## rocksalt potassium chloride, Na on the K site, 1/16 substitution
PBEsol results
energy of substitution: 0.47 eV

## TaNbCN (space group R3m), (11-20) surface, 6.3 Å film
PET-OMAD-S (machine-learned potential) results
surface energy γ: 2.96 J m⁻²